DFT results

CsAsO3 (Pmmn) by PBEsol -> volume 19.2 Å³ per atom